First-principles data

compound & space group & case & functional & remark & result \\
\hline
a rearranged form of hydroxylated hexagonal La2O3(0001), with OH, after replacing 7.5 OH per nm² by Cl & - & 1.20 nm² cell & RPBE//r2SCAN+rVV10 & a rebuilt layer, which a real surface needn't reach & vacuum potential energy step change from the unmodified surface, relative to the deep-slab potential 3.02 eV \\
WBr5 adsorbed on Si-terminated tetragonal WSi2(112) & - & - & optB88-vdW//rev-vdW-DF2 & the same calculation in rev-vdW-DF2 missed its lab check on binding energies & free energy of adsorption with harmonic vibrational contributions at 200 °C and 10 Pa -1.92 eV; free energy of adsorption with harmonic vibrational contributions at 300 °C and 10 Pa -1.63 eV; free energy of adsorption with harmonic vibrational contributions at 400 °C and 10 Pa -1.34 eV \\
Ti(NH$_2$)I* dissociation to Ti(NH$_2$)* + I* on the TiN(100) surface exposing both N and Ti & - & - & rev-vdW-DF2 & this method puts whole depositions too far uphill & reaction energy with each species adsorbed separately 1.42 eV \\
copper dialuminide & I4/mcm & substitutional zinc on the copper site (Zn$_{Cu}$) & r2SCAN meta-GGA & not checked against measurements & Zn impurity formation energy, referenced to bulk Zn and bulk Cu 0.61 eV \\
pentatungsten trisilicide & I4/mcm & vacancy on the tungsten sublattice (V$_{W}$) & r2SCAN + transition-state theory with r2SCAN vibrations & this method missed its lab check on diffusion in compounds & base-10 logarithm of the c-axis defect diffusivity in cm²/s at 300 °C -26.9 \\
amorphous Ga-Zn oxide (Ga:Zn = 2:1) & - & O atom (bonded to 2 Ga and 1 Zn at 1.80 to 2.02 Å), defect-free, quenched sample 1 & r2SCAN with semicore states & such values missed their lab check; a learned potential made the glass & NQCC C_Q for ¹⁷O 4.92 MHz \\
H_i in a-In-Ga-Zn-O (In:Ga:Zn = 3:1:2) & - & 168-atom sample no. 1 & DD-PBE0 & a learned potential made the glass; not checked against measurements & depth of the (+1/-1) level below the conduction band edge with each charge state at its most stable site and only the hydride counted at -1 -0.78 eV; CTL (+1/-1) depth from the CBM, most stable site at each charge -0.67 eV \\
monoclinic HfO2 & P21/c & vacancy on O's site, fourfold O site, neutral & r2SCAN meta-GGA & a lower structure may have been missed; this charge state may not be the stable one & d(vacancy–Hf) for the closest Hf 2.12 Å; vacancy–Hf distance (2nd nearest Hf atom) 2.14 Å; distance from the vacancy site to the 3rd–4th closest Hf atoms 2.23 Å; vacancy–O distance (2 nearest O atoms) 2.50 Å; distance of the 3rd closest oxygen atom from the vacancy center 2.58 Å \\
self-diffusion along a grain boundary in fcc Ag (Σ9 symmetric tilt, plane (221), axis [1-10]) & - & - & r2SCAN meta-GGA & this method missed its lab check; may depend on the cell's width & activation energy in the easiest direction minus the bulk value -0.74 eV \\
amorphous SiO$_2$ with 4.1 OH/nm² & - & reaction O-H* + Ru(EtCp)2 → O-Ru(EtCp)* + EtCpH (Ru(EtCp)2 = bis(ethylcyclopentadienyl)ruthenium) at a full inhibitor layer of (dimethylamino)trimethylsilane (bound by SiMe3(NMe2) + H* → SiC3H9* + C2H7N; 2.8 per nm²), less one molecule per cell,, 1.45 nm² cell, gas at 10 Pa & transition-state theory on optB88-vdW//r2SCAN+rVV10 & not checked against measurements; one patch of a glass that a learned potential made; the slab has a lower form; with estimated vibrations & Arrhenius E$_a$ of the reaction from the adsorbed state at 250 °C 2.40 eV; log10 of the surface reaction rate constant relative to the adsorbed state, k in s⁻¹, T = 250 °C -12.0; decadic logarithm of the reverse reaction rate constant, k in s⁻¹, at 250 °C 2.8; Arrhenius desorption energy E$_{des}$ of the gaseous product, T = 250 °C 1.33 eV; base-10 logarithm of the product desorption rate constant in s⁻¹ at 250 °C 4.9; log10 of the reaction probability per impingement at T = 250 °C -21.4 \\
a vacancy of Sn in free-standing monolayer 1T-SnS2 & - & - & dielectric-dependent range-separated hybrid r2SCAN & the same atoms are lower as another defect; a charge is only barely stable; such values missed their lab check & (0/-) level relative to the valence band maximum 2.87 eV; (0/-) level's depth below the conduction band minimum 0.71 eV; (0/-1) transition level referenced to vacuum -5.15 eV \\
the reaction CH3CHCHCCH* → CH3CCHCCH* + H* on Mo(321) & - & - & optB88-vdW//rev-vdW-DF2 & the same calculation in rev-vdW-DF2 missed its lab check & activation energy from the adsorbed reactant 0.45 eV; saddle-point energy with respect to the gaseous reactant -3.89 eV \\
Si-Si bond cleavage in Si(SiH$_3$)$_2$(OH)-SiH$_3$ (a cluster model of silicon) by F⁻ in aqueous solution & - & 1 further explicit water, etchant at 1 mol/L, associative path & LC-ωPBE-D3(BJ)/SMD//B3LYP-D4 & this method missed its lab check; the change with temperature is unreliable; B3LYP-D4 and ωB97M-V disagree, so the saddle may be misplaced; with so few waters the separated reactants lie too high, so the etchant seems too reactive & log10 k (Eyring, per bond, k in s⁻¹, 80 °C, 1 M etchant) 5.0 \\
missing N atom near the interface of a SiO$_2$ film on GaN(1-100) & - & 0.6 Å into the GaN from interface 2, at a site bonded to 3 Ga + 1 Si & r2SCAN meta-GGA & one site in one model; the defect moves or rebonds away from this site; the same calculation in HSE06 missed its lab check & spacing of the (q/q−1) and (q+1/q) charge transition levels, U_eff = ε(q/q−1) − ε(q+1/q), at q = 0 -0.04 eV \\
dissociation of adsorbed MoI$_2$ into adsorbed MoI and I on Mo/N-terminated β-Mo$_2$N(001) & - & - & harmonic transition-state theory on rev-vdW-DF2 & this method missed its lab check on barriers & base-10 logarithm of the per-site reverse rate constant in s⁻¹ at 300 °C and unit coverages 10.4 \\
polar orthorhombic (Pca21) HfO$_2$ with Ca on 3.12% of the cation sites and compensating vacancies on 1.56% of the O sites & - & (111) film at +2% biaxial strain, one quasi-random Hf31CaO63 cell, single domain, axis 1 the long one and 3 along the polarization as counted from fluorite & r2SCAN+rVV10 & not checked against measurements & out-of-plane d$_{33}$,f of a substrate-clamped film -0.41 pm/V \\
freestanding (110)-oriented Hf$_{0.5}$Zr$_{0.5}$O$_2$ thin film 8 cation layers thick, cut from the ferroelectric orthorhombic Pca2_1 phase & - & polar axis c, Hf and Zr in alternate planes, with 1 × (O replaced by 2 F) on each face per 37 Å² cell & HSE06 on r2SCAN+rVV10 geometries & not checked against measurements & surface formation energy (mean of both faces, relative to the crystal and free HF and H2O at 0 K) 0.3 J/m²; total energy referenced to the monoclinic (P21/c) bulk crystal and isolated HF and H$_2$O at T = 0 K 140.1 meV per cation; relative energy of the parent bulk polymorph, referenced to bulk monoclinic P21/c 67.1 meV per cation; substitution energy per O replaced with 2 F, relative to the clean slab, with HF as reactant and H$_2$O as by-product (negative if exothermic) -3.068 eV; vacuum-level difference ΔE$_{vac}$ between the two sides (absolute value) 0.01 eV; ionisation energy change ΔIE from the bare film (bulk band-edge reference, two-face average) 2.29 eV \\
In-Ga-Zn oxide (amorphous, 3:1:1 metal atomic ratio) & - & O atom (of a hydroxyl; neighbours In at 2.20 Å (which has 5 O), In at 2.21 Å (6 O), In at 2.38 Å (6 O); H at 1.009 Å; 1.01 Å from the defect) at interstitial H (charge +1; as a hydroxyl; nearest metals In at 2.6 Å, In at 2.6 Å, In at 2.8 Å, In at 2.9 Å and In at 3.1 Å) & HSE06 ΔSCF on r2SCAN geometries & a learned potential made the glass; without the cell's charged background, about 0.2 eV higher per unit of positive charge & O 1s core-level shift (CLS) from the mean O binding energy in the pristine film 1.56 eV \\
In-Ga-Zn oxide (amorphous, 2:1:1 metal atomic ratio) & - & Ga atom (with a share of the trapped electrons; neighbours O at 1.84, 1.86 and 1.94 Å; nearest metal Ga at 2.47 Å; 2.68 Å from the defect) at an O vacancy holding one H (charge -1; as H on metal; the missing O was bonded to 1 In, 1 Ga and 2 Zn; nearest metals In at 1.8 Å, Zn at 2.0 Å, Zn at 2.3 Å, Ga at 2.7 Å and Ga at 3.5 Å) & HSE06 on r2SCAN geometries & such values missed their lab check; a learned potential made the glass; it may ionize in a larger cell; metals trap two of the electrons, and in HSE06 such forms are almost never as stable as charge +1 & C_Q(⁷¹Ga) 25.1 MHz; EFG asymmetry parameter η 0.38 \\
amorphous InGaZnO$_4$ with a low mass density of 5.53 g cm⁻³ & - & Ga atom (neighbours O at 1.82, 1.84, 1.85 and 1.86 Å; nearest metal Zn at 2.72 Å), defect-free, quenched sample 2 & r2SCAN meta-GGA & not checked against measurements; a learned potential made the glass & initial-state Ga 1s core-level binding energy shift relative to the Ga average in the defect-free film 0.00 eV \\
Al diffusion along the Σ17 (410)[001] symmetric tilt grain boundary in fcc Cu & - & - & GGA-PBEsol & the same calculation in r2SCAN missed its lab check; may depend on the cell's width & diffusion barrier of the Al_CuV_Cu pair along [1-40] 1.10 eV; E$_m$^[1-40] (Al interstitial/interstitialcy) 1.38 eV \\
Si DB backed by three Si atoms near the Si(001)/Al$_2$O$_3$ interface & - & 0.9 Å into the Si from interface 1, the upper (001) face of Si against Al2O3 & HISS & one site in one model; the same calculation in HSE06 failed its lab check & defect level (+1/0) above E$_V$ of silicon 0.17 eV; defect level (0/-1) above E$_V$ of silicon 0.87 eV \\
a-MoO$_3$ with 4.1 OH/nm² (Mo native oxide model) & - & trichloro(cyclopentadienyl)hafnium adsorbed, 1.46 nm² cell & transition-state theory on rev-vdW-DF2//r2SCAN+rVV10 & not checked against measurements; one patch of a glass that a learned potential made & Arrhenius activation energy of molecular desorption at 250 °C 0.83 eV; log10 of the rate coefficient for molecular desorption in s⁻¹ at 150 °C 8.2; log10 of the rate coefficient for molecular desorption in s⁻¹ at 250 °C 10.2; log10 of the rate coefficient for molecular desorption in s⁻¹ at 350 °C 11.4; log10 of the rate coefficient for molecular desorption in s⁻¹ at 450 °C 12.3 \\
the product complex of the gas-phase ligand exchange HfCl4 + AlI3 → HfCl3I + AlClI2 & - & singlet & ωB97X-D3(BJ) & - & distance between the Hf and Cl atoms whose bond is broken in the reaction 2.69 Å; Mayer bond order of the Hf–Cl bond broken in the reaction 0.42; distance between the Al and I atoms whose bond is broken in the reaction 4.87 Å; Mayer bond order of the Al–I bond broken in the reaction 0.00; Hf-I bond distance (bond that forms during the reaction) 2.66 Å; Mayer bond order of the Hf–I bond formed in the reaction 1.25 \\